single nitrogen vacancy near the interface of fully strained Al0.25Ga0.75N on (0001)-oriented GaN, 1.6 Å into the GaN from interface 1, the Ga face, (0001), of GaN against Al0.25Ga0.75N, at a site bonded to 4 Ga, Fermi level at the VBM of GaN, against N2 molecules; HISS (remark: one site in one model; not checked against measurements); E^f (q = +3) -0.68 eV; E^f (q = +2) 0.23 eV; E^f (q = +1) 1.09 eV; E^f (q = 0) 4.68 eV; E^f (q = -1) 8.34 eV
nitrogen incorporated in place of oxygen in an amorphous oxide of In, Ga and Zn in the atomic ratio 1:1:2, at an O site originally bonded to Zn at 1.92 Å, Zn at 1.95 Å, In at 2.11 Å, Fermi level at the conduction band minimum, against ½N2 and ½O2; HSE06 hybrid DFT (remark: a learned potential made the glass; not checked against measurements, and a related check on crystals missed; a single hole may be bound too weakly; one site in one model); defect formation energy E^f[X^q] for q = 0 4.68 eV
Al(dmap)Cl adsorbed on Al/Ni-terminated NiAl(110), dmap: 1-dimethylamino-2-propoxide; optB88-vdW//rev-vdW-DF2 (remark: the same calculation in rev-vdW-DF2 missed its lab check); formation energy (against Al(s), CH4(g), H2O(g), NH3(g), HCl(g) and H2(g)) -0.40 eV
atomic Co adsorbed on Co/Si-terminated CoSi(100) precovered with 6.8 SiCl per nm², 1.17 nm² cell; RPBE//rev-vdW-DF2 (remark: the same calculation in rev-vdW-DF2 missed its lab check on clean surfaces; the layer has a lower arrangement that the search missed); formation energy referenced to solid Co -0.42 eV; weakening of adsorption relative to the clean surface (positive if weaker) -1.38 eV
N_O in amorphous Ga-Zn oxide (Ga:Zn = 1:1), at an O site originally bonded to Ga at 1.83 Å, Ga at 1.88 Å, Zn at 1.99 Å, Fermi level at the conduction band minimum, against ½N2 and ½O2; r2SCAN meta-GGA (remark: a learned potential made the glass; not checked against measurements, and a related check on crystals missed; a single hole may be bound too weakly; one site in one model); defect formation energy E^f[X^q] for q = 0 4.20 eV
CCN adsorbed on Al/Ir-terminated IrAl(110); rev-vdW-DF2 (remark: this method missed its lab check); ΔE_form with CH4, NH3 and H2 gases as the energy reference 4.57 eV
Ir(111) with adsorbed cyclo-C(CH2CH3)(O)CHCHCHCH; r2SCAN+rVV10//rev-vdW-DF2 (remark: the same calculation in rev-vdW-DF2 missed its lab check); ΔE_form with CH4, H2O and H2 gases as the energy reference 6.10 eV
SiHCl on Ru/Si-terminated RuSi(110) (CsCl prototype); RPBE//rev-vdW-DF2 (remark: the same calculation in rev-vdW-DF2 missed its lab check); ΔE_form with SiH4, HCl and H2 gases as the energy reference -1.17 eV
RhH(CO)2* on Rh(111); optB88-vdW//rev-vdW-DF2 (remark: the same calculation in rev-vdW-DF2 missed its lab check); formation energy w.r.t. Rh(s) + CH4(g) + H2O(g) + H2(g) 2.06 eV
an O vacancy near the interface of monoclinic HfO2(001) on amorphous SiO2, 0.2 Å into the monoclinic HfO2 from interface 1, at a site bonded to 2 Hf + 1 Si, Fermi level at the VBM of monoclinic HfO2, against O2 molecules; HSE06 hybrid DFT (remark: one site in one model; the defect moves or rebonds away from this site; not checked against measurements); E^f (q = +2) -3.54 eV
atomic Ru adsorbed on Ru(0001) precovered with 5.9 CO per nm², 1.02 nm² cell; r2SCAN+rVV10//rev-vdW-DF2 (remark: the same calculation in rev-vdW-DF2 missed its lab check on clean surfaces); formation energy referenced to solid Ru 1.66 eV; weakening of adsorption relative to the clean surface (positive if weaker) 0.29 eV
interstitial O in amorphous InGaZnO4 (cooling rate of 270 × 10¹² K/s), at a site where it rests at charge 0 as a peroxide ion, with O bonded to Ga at 1.95 Å, Zn at 2.02 Å, and O bonded to Zn at 1.95 Å, In at 2.15 Å, Fermi level at the conduction band minimum, against ½O2; HSE06 hybrid DFT (remark: a learned potential made the glass; not checked against measurements, and a related check on crystals missed; one site in one model); defect formation energy E^f[X^q] for q = 0 0.66 eV; defect formation energy E^f[X^q] for q = -2 -1.32 eV
CH3C(O)O adsorbed on Mo(110); r2SCAN+rVV10//rev-vdW-DF2 (remark: the same calculation in rev-vdW-DF2 missed its lab check); ΔE_form with CH4, H2O and H2 gases as the energy reference 0.25 eV
O vacancy filled by one H in amorphous In-Ga-Zn oxide, In:Ga:Zn atomic ratio 2:1:1, mean over sites, Fermi level at the conduction band minimum, against ½O2 and ½H2; r2SCAN meta-GGA (remark: a learned potential made the glass; not checked against measurements; some of its traps are shallow in r2SCAN, and may ionise in a larger cell); defect formation energy E^f[X^q] for q = -1 5.14 eV
interstitial O in amorphous In-Ga-Zn-O with an In:Ga:Zn atomic ratio of 4:1:1, at a site where it rests at charge 0 as a peroxide ion, with O bonded to In at 2.16 Å, In at 2.18 Å, and O bonded to Zn at 2.07 Å, In at 2.32 Å, In at 2.40 Å, Fermi level at the conduction band minimum, against ½O2; HSE06 hybrid DFT (remark: a learned potential made the glass; not checked against measurements, and a related check on crystals missed; one site in one model); defect formation energy E^f[X^q] for q = 0 0.73 eV; defect formation energy E^f[X^q] for q = -2 -1.11 eV
adsorbed Pt(CH3)3 on the Si-terminated (011) facet of PtSi (axes chosen so that b < a < c); RPBE//rev-vdW-DF2 (remark: the same calculation in rev-vdW-DF2 missed its lab check; some starts fell apart, so it may be short-lived); energy of formation from Pt(s), CH4(g) and H2(g) 2.47 eV
interstitial H near the interface of nitrided SiO2 on 4H-SiC(11-20), 5.5 Å into the amorphous SiO2 from interface 1, bonded to 1 O at charge +1, bonded to 1 Si at charge -1, Fermi level at the VBM of 4H-SiC, against H2 molecules; HSE06 hybrid DFT (remark: one site in one model; its depth differs with its charge; not checked against measurements); E^f (q = +1) -0.31 eV; E^f (q = -1) 3.57 eV
interstitial F in amorphous In-Ga-Zn-O with an In:Ga:Zn atomic ratio of 1:3:2, at a site where it rests at charge -1 as a fluoride ion, with F bonded to Zn at 2.07 Å, Ga at 2.09 Å, Zn at 2.24 Å, Fermi level at the conduction band minimum, against ½F2; HSE06 hybrid DFT (remark: a learned potential made the glass; not checked against measurements; one site in one model); defect formation energy E^f[X^q] for q = -1 -3.53 eV
F on O's site in amorphous In-Ga-Zn oxide (In:Ga:Zn = 5:1:6), at an O site originally bonded to Zn at 1.99 Å, In at 2.05 Å, Zn at 2.12 Å, In at 2.31 Å, Fermi level at the conduction band minimum, against ½F2 and ½O2; r2SCAN meta-GGA (remark: a learned potential made the glass; not checked against measurements; one site in one model); defect formation energy E^f[X^q] for q = +1 -1.63 eV
CH3C(C)O* on Cu(111); r2SCAN+rVV10//rev-vdW-DF2 (remark: the same calculation in rev-vdW-DF2 missed its lab check); ΔE_form with CH4, H2O and H2 gases as the energy reference 4.75 eV
Si vacancy near the SiO2/Si0.75Ge0.25(001) interface (Si0.75Ge0.25 strained to Si), 3.3 Å into the Si0.75Ge0.25 from interface 2, at a site bonded to 1 Ge + 3 Si, Fermi level at the VBM of Si0.75Ge0.25, against Si; r2SCAN meta-GGA (remark: one site in one model; the defect moves or rebonds away from this site; a lower state of another sort isn't counted; not converged with the cell's size; not checked against measurements); E^f (q = +2) 3.37 eV
interstitial H near the interface of Si4O5N2 on Si(001), 0.9 Å into the Si from interface 1, bonded to 1 N at charge +1, bonded to 1 Si at charge -1, Fermi level at the VBM of Si, against H2 molecules; HSE06 hybrid DFT (remark: one site in one model; not checked against measurements); E^f (q = -1) 1.85 eV
Ti(cyclo[CCHCHCHCH]) adsorbed on Si-terminated C54-TiSi2(111); RPBE//rev-vdW-DF2 (remark: the same calculation in rev-vdW-DF2 missed its lab check); energy of formation from Ti(s), CH4(g) and H2(g) 5.23 eV
interstitial H2 in amorphous InGaZnO_x (In:Ga:Zn = 3:1:1), mean over sites beside voids, Fermi level at the conduction band minimum, against H2 gas; r2SCAN meta-GGA (remark: a learned potential made the glass; not checked against measurements); energy to form the defect with net charge 0 and H2 intact 0.11 eV
Cl on O's site in amorphous In-Ga-Zn oxide (In:Ga:Zn = 1:3:6), at an O site originally bonded to Ga at 1.84 Å, Zn at 1.99 Å, Zn at 2.01 Å, Zn at 2.07 Å, Fermi level at the conduction band minimum, against ½Cl2 and ½O2; r2SCAN meta-GGA (remark: a learned potential made the glass; not checked against measurements; one site in one model; in a larger cell the conduction band may take its electrons); defect formation energy E^f[X^q] for q = -1 3.15 eV
SiHCl2 adsorbed on Si-terminated Mo3Si(110); rev-vdW-DF2 (remark: this method missed its lab check); ΔE_form with HCl, SiH4 and H2 gases as the energy reference -2.85 eV
fluorine incorporated in place of oxygen in an amorphous oxide of In, Ga and Zn in the atomic ratio 5:1:3, mean over sites, Fermi level at the conduction band minimum, against ½F2 and ½O2; HSE06 hybrid DFT (remark: a learned potential made the glass; not checked against measurements; some sites trap no further electrons; some of its traps are shallow in r2SCAN, and may ionise in a larger cell); defect formation energy E^f[X^q] for q = -1 0.89 eV
an O vacancy holding one H in amorphous In-Ga-Zn oxide (In:Ga:Zn = 4:2:3), mean over sites, Fermi level at the conduction band minimum, against ½O2 and ½H2; HSE06 (relaxed in HSE06) (remark: a learned potential made the glass; not checked against measurements; some of its traps are shallow in r2SCAN, and may ionise in a larger cell); defect formation energy E^f[X^q] for q = -1 4.62 eV
interstitial O2 in amorphous InGaZnO_x (In:Ga:Zn = 2:1:3), at a site beside a void where it rests at charge 0 as a triplet O2 molecule, with O bonded to no metal, and O bonded to no metal, Fermi level at the conduction band minimum, against O2 gas; r2SCAN meta-GGA (remark: a learned potential made the glass; not checked against measurements, and a related check on crystals missed; without dispersion; one site in one model); defect formation energy E^f[X^q] for q = 0 0.34 eV; defect formation energy E^f[X^q] for q = -2 -0.01 eV
an interstitial N2 molecule in amorphous In-Ga-Zn oxide (In:Ga:Zn = 3:2:1), at a site beside a void where it rests at charge 0 as an N2 molecule, with N bonded to no metal, and N bonded to no metal, Fermi level at the conduction band minimum, against N2 gas; HSE06 (relaxed in HSE06) (remark: a learned potential made the glass; not checked against measurements; without dispersion; one site in one model); defect formation energy E^f[X^q] for q = 0 1.82 eV
O-site vacancy in amorphous quaternary In–Ga–Zn–O, In:Ga:Zn = 2:3:1, mean over 3 sites with 1 In + 2 Ga + 1 Zn around the O site, Fermi level at the conduction band minimum, against ½O2; HSE06 hybrid DFT (remark: a learned potential made the glass; not checked against measurements); defect formation energy E^f[X^q] for q = +2 3.18 eV
Ni(PF3)2 adsorbed on Ni-terminated δ-Ni2Si(100) (axes b < a < c); RPBE//rev-vdW-DF2 (remark: the same calculation in rev-vdW-DF2 missed its lab check; some starts fell apart, so it may be short-lived); formation energy w.r.t. Ni(s) + HF(g) + PH3(g) + H2(g) -3.23 eV